DFT results

ordered Hg₀.₅Zn₀.₅S (P3m1, no. 156), antimony incorporated on the mercury sublattice (site 2 of 3), substitution level 1/9; PET-OMat-S (machine-learned potential); substitution energy: 0.79 eV
TiSSe, free-standing 2D crystal; RPBE (remark: doubtful); work function: 5.23 eV